With r²SCAN+rVV10, we obtain for the reaction Si (adatom) + Ga (top layer) → Si (top layer) + Ga (adatom) (incorporation of an adatom) on clean (110) GaP (lateral cell size 1.25 nm²) a change in the cell's outward dipole (with Si in the top layer, and the Ga atom that it displaced as an adatom nearby, from the slab with Si as an adatom) of 0.04 e Å.
With r²SCAN+rVV10, we obtain for the etch step (*O)2SnF2 + HF(g) → (*O)SnF3···*OH (HF adding across the Sn-O back bond; once the site has reacted with 1 HF; Sn in place of the reacting Si atom; the site also has a dative bond to *OH) on (101) surface of α-cristobalite SiO<sub>2</sub> with a single-silanol density of 4.9 nm⁻² (1.63 nm² slab model) a change in the cell's outward dipole (with the products adsorbed, from the surface before the step) of -0.18 e Å.
With r²SCAN+rVV10, we obtain for the etch step (*Si)(*SiF)2SiF + MeOH(g) → (*Si)(*SiF)2Si(OCH3) + HF(g) (MeOH replacing F) on Si(110), with one F on each top Si atom (1.25 nm² cell) a change in the cell's outward dipole (at the transition state, from the surface before the step) of 0.67 e Å, a Hirshfeld charge of the reacting Si atom (at the transition state) of 0.17 e, a Hirshfeld charge of the reacting F atom (at the transition state) of -0.23 e, a Hirshfeld charge of the reacting O atom (at the transition state) of -0.10 e, a Hirshfeld charge of the reacting H atom (at the transition state) of 0.14 e and a change in the cell's outward dipole (after the step, with any gaseous product gone, from the surface before the step) of 0.33 e Å.
Calculations on the etch step (*N)2SiF2 + H2O(g) → (*N)SiF2(OH) + *NH (H2O breaking the Si-N back bond; once the site has reacted with 1 HF; the site also has a dative bond to *NH) on amorphous Si<sub>3</sub>N<sub>4</sub> substrate covered with NH<sub>2</sub> at 4.3 per nm² and NH at 4.3 per nm² (at the Si that starts bonded to F at 1.64, F at 1.68, N at 1.86, N at 1.96 and N at 1.97 Å, whose 1.96 Å bond breaks, 1.16 nm² cell) with r²SCAN+rVV10 (remark: its edge-sharing tetrahedra may be unusually reactive; one patch of a glass that a learned potential made; one site of one small amorphous model; other bonds change too; the surface is metastable, as it has a lower form) yield a change in the cell's outward dipole (with the products adsorbed, from the surface before the step) of 0.25 e Å.
With r²SCAN+rVV10, we obtain for the reaction GaCl(g) → GaCl* (adsorption of a growth species) on clean (110) InP (lateral cell size 1.47 nm²) a change in the cell's outward dipole (with the molecule adsorbed, from the slab before adsorption) of 0.01 e Å.
Calculations on the etch step *NH2 + *NH → *N + NH3(g) (NH3 forming from NH2 and a neighbouring NH; once the site has reacted with 3 HCl) on bare GaN(10-10) (0.99 nm² cell) with r²SCAN+rVV10 yield a change in the cell's outward dipole (at the transition state, from the surface before the step) of -0.12 e Å, a highest occupied level of the slab (after the step, with any gaseous product gone, relative to vacuum) of -7.30 eV, a lowest unoccupied level of the slab (after the step, with any gaseous product gone, relative to vacuum) of -5.56 eV and a change in the cell's outward dipole (after the step, with any gaseous product gone, from the surface before the step) of -0.27 e Å.
Calculations on the etch step *GeF2 + HF(g) → *GeF2-F + H (on 1 O) (HF splitting its H-F bond) on fluorinated rutile GeO2(110), with 5.6 terminal F and 5.6 bridging F per nm² (at a site with one Ge that starts bonded to O at 1.84, O at 1.84, O at 1.86, O at 1.86, F at 1.92 and F at 1.92 Å, 1.07 nm² cell) with r²SCAN+rVV10 (remark: other bonds change too; sensitive to the slab's thickness) yield a change in the cell's outward dipole (at the transition state, from the surface before the step) of -0.13 e Å.
Calculations on a neutral Sn atom on Si's site in biaxially strained H-passivated Si(001)-2×1 (ε = +1.5%) (lateral cell size 2.44 nm²) with r²SCAN+rVV10 yield a change in the cell's outward dipole (with Sn in the sixth atomic layer, from the slab with Sn in the ninth atomic layer) of 0.00 e Å.
With r²SCAN+rVV10, we obtain for the reaction InCH3(g) → InCH3* (adsorption of a growth species) on H-covered AlN(000-1) (H on three top atoms in four, 1.00 nm² cell) a change in the cell's outward dipole (with the molecule adsorbed, from the slab before adsorption) of -0.61 e Å.
Calculations on the etch step (*Ge)(*GeH)(*Si)Si(OH) + HF(g) + H2O(g) → (*GeH)(*Si)SiF(OH) + *GeH + H2O(g) (HF breaking the Si-Ge back bond, with H2O as the proton's relay) on Si0.5Ge0.5(100), with OH on each dimer's Si and H on its Ge, on alternate sides of the row (at the Si that starts bonded to O at 1.66, Si at 2.36, Ge at 2.39 and Ge at 2.47 Å, whose 2.39 Å bond breaks, 1.22 nm² cell) with r²SCAN+rVV10 (remark: one random arrangement of the alloy) yield a change in the cell's outward dipole (at the transition state, from the surface before the step) of -0.29 e Å, a Hirshfeld charge of the reacting Ge atom (at the transition state) of 0.03 e, a Hirshfeld charge of the reacting Si atom (at the transition state) of 0.23 e, a Hirshfeld charge of the reacting F atom (at the transition state) of -0.28 e, a Hirshfeld charge of the reacting O atom (at the transition state) of -0.22 e and a change in the cell's outward dipole (after the step, with any gaseous product gone, from the surface before the step) of -0.08 e Å.
With r²SCAN+rVV10, we obtain for the etch step (*Ge)2(*GeH)GeH + CF2(g) → (*Ge)(*GeH)GeH-CF2-*Ge (CF2 inserting into the Ge-Ge back bond) on dimerized Ge(100)-(2×1) with one terminal Ge-H bond per dimer atom (1.28 nm² slab model) a change in the cell's outward dipole (at the transition state, from the surface before the step) of -0.03 e Å, a Hirshfeld charge of the reacting C atom (at the transition state) of 0.09 e and a change in the cell's outward dipole (with the products adsorbed, from the surface before the step) of -0.11 e Å.
With r²SCAN+rVV10, we obtain for the etch step CH3Cl(g) → CH3 (on 1 O) + Cl (on 2 In) (CH3Cl breaking its C-Cl bond) on In<sub>2</sub>O<sub>3</sub>(111) (bixbyite, Ia-3, clean surface) (1.78 nm² slab model) a change in the cell's outward dipole (with the products adsorbed, from the surface before the step) of 0.01 e Å.
Calculations on the etch step HCl(g) → Cl (on 1 Zr) + H (on 1 O) (HCl splitting its H-Cl bond, starting over Zr and O) on fluorinated monoclinic ZrO2(-111), with 18.0 F per nm² (1.33 nm² slab model) with r²SCAN+rVV10 (remark: the saddle covers only a later part of the step; the surface is metastable, as it has a lower form) yield a change in the cell's outward dipole (at the transition state, from the surface before the step) of -0.18 e Å.
Calculations on the reaction GaCH3(g) → GaCH3* (adsorption of a growth species) on H-covered GaP(001)-2×2 (one H on each dimer, 1.18 nm² cell) with r²SCAN+rVV10 yield a change in the cell's outward dipole (with the molecule adsorbed, from the slab before adsorption) of 0.08 e Å.
With r²SCAN+rVV10, we obtain for the etch step *Mg + *OH + HCl(g) → *Mg-Cl + H2O(g) (HCl turning OH into H2O) on hydroxylated MgO(111), with 13.1 bridging OH per nm² (0.91 nm² slab model) a change in the cell's outward dipole (after the step, with any gaseous product gone, from the surface before the step) of -0.47 e Å.
With r²SCAN+rVV10, we obtain for the etch step *AlCl + *O + HF(g) + HF(g) → *AlCl-F + *O-H + HF(g) (HF splitting its H-F bond over AlCl and O, with a second HF as the proton's relay) on chlorinated α-Al2O3(0001), with 5.1 terminal Cl and 5.1 bridging OH per nm² (1.37 nm² cell) (remark: the saddle covers only a later part of the step) a change in the cell's outward dipole (at the transition state, from the surface before the step) of 0.02 e Å.
With r²SCAN+rVV10, we obtain for a neutral C atom on Si's site in clean Si(001)-2×1, strained by −3.0% in its plane (lateral cell size 2.22 nm²) (remark: includes a rearrangement of the surface) a change in the cell's outward dipole (with C in the third atomic layer (under a dimer row), from the slab with C in the ninth atomic layer) of -0.01 e Å.